Simulation summary

With r2SCAN with semicore states, we obtain for an O atom (bonded to 3 In at 2.02 to 2.39 Å) in non-crystalline In-Ga oxide of metal composition In:Ga = 2:1 (quenched sample no. 1, free of defects) (remark: such values missed their lab check; a learned potential made the glass) a ¹⁷O quadrupolar coupling constant C_Q of 5.52 MHz.

With rev-vdW-DF2//r2SCAN+rVV10, we obtain for the ligand transfer F* + AlCl(CH3)2 → Cl* + AlF(CH3)2, which hands Cl to a top Hf atom (originally bonded to 5 F and 3 O) on fluorinated monoclinic HfO2(-111), with 18.3 F per nm² (1.31 nm² cell) (remark: r2SCAN+rVV10 missed its lab check on barriers; a lower path may exist; the ligand ends on another atom; the starting site has a lower form; the surface is metastable, as it has a lower form) an overall barrier height with desorption, max(Ej − Ei) for state j after state i of 1.26 eV.

With rev-vdW-DF2, we obtain for cyclo[C(C(CH)(CH2))CCHC(CH3)CHCH]_ad → cyclo[C(C(CH)(CH2))CCHC(CH2)CHCH]_ad + H_ad on the (10-15) surface of Ru a C–H distance in the transition state, breaking bond of 1.54 Å, an imaginary frequency of the transition state (magnitude, rigid slab) of 916 1/cm, a net Bader charge of the adsorbate at the transition state of -1.26 e and a ΔZPE‡ (forward) of -0.15 eV.

Calculations on a tin atom occupying a titanium lattice site in anatase titanium dioxide [I41/amd, No. 141] (lowest-energy configuration for each charge state) with DD-r2SCAN (remark: not checked against measurements) yield a relaxation volume ΔV_rel of the +1 charge state, Fermi energy at the valence band edge of 8.3 Å3 and a relaxation volume at charge +1, Fermi level at the bottom of the conduction band of 8.1 Å3.

With r2SCAN-D4//ωB97X-D3(BJ), we obtain for gaseous WH2Cl3⁻ (triplet, anion of: trichlorodihydridotungsten) (remark: the singlet is spin-contaminated, so the true gap is probably about twice this) a singlet–triplet electronic energy gap (ES − ET) of 0.33 eV.

With r2SCAN+rVV10//rev-vdW-DF2, we obtain for CH3CH2CH2CH3 adsorbed on the Rh (111) facet (remark: the same calculation in rev-vdW-DF2 missed its lab check; the slab's lower magnetic state isn't used) an adsorbate binding energy (negative = attractive) of -0.75 eV and an energy of formation from CH4(g) and H2(g) of 1.46 eV.

Calculations on AuGeNa [Imm2, No. 44] (r2SCAN-relaxed structure, a < b < c) with LAK yield a ⟨vF⟩ of 8.54 ×10⁵ m/s.

With B3LYP-D4/C-PCM, we obtain for the second activated complex in the rupture of the Si–N bond of Si(NH2)2(OH)–NHSiH3 (a cluster mimicking silicon nitride) by OH⁻ in aqueous medium (1 further explicit water, etchant at 1 mol/L, associative path; at this point: Si-N breaks and 2 H transfers) a d(Si–N) for the bond to the leaving group of 2.037 Å and an imag. freq. (abs. value) of 1006 1/cm.

With r2SCAN (VASP), we obtain for Sb on P's site at the coherent twin boundary on (111) in InP [F-43m] (a rotation twin, charge 0) a relaxation volume at a bulk-like site far from the fault plane of 15.5 Å3.

Calculations on the reaction AlMe3 → AlMe2* + Me* (AlMe3 = trimethylaluminium) at a full inhibitor layer of acetic acid (bound by AcOH + OH* → C2H3O2* + H2O; 5.4 per nm²), less one molecule per cell, on non-crystalline Al2O3 with 7.2 surface OH groups per square nanometer (in-plane cell area 1.11 nm²) with ωB97M-V//r2SCAN+rVV10 (remark: not checked against measurements; from a constrained structure, not a true saddle; one patch of a glass that a learned potential made; the reference layer relaxed to a lower form; the slab has a lower form) yield an ETS relative to the separated reactants of 0.90 eV, a surface reaction barrier starting from the adsorbed state of 2.43 eV and a ΔETS = ETS(with inhibitor) − ETS(without inhibitor), best site on each surface of 2.18 eV.

Calculations on the etch reaction ScF3(s) + 2 H(Me2amd)(g) → ScF(Me2amd)2(g) + 2 HF(g) (Me2amd = N,N'-dimethylacetamidinate) of crystalline ScF3 [Pm-3m] with HSE06-D3(BJ)//r2SCAN+rVV10 (remark: only r2SCAN+rVV10 has a lab check's verdict) yield an overall ΔE per removed atom of 3.97 eV.

Calculations on the (338) symmetric tilt boundary with tilt axis [1-10] in C11b WSi2 with DFT-r2SCAN (remark: a lower structure may exist) yield a minimum Si–Si separation of 2.25 Å, a minimum Si-W distance of 2.40 Å and a minimum W–W separation of 2.67 Å.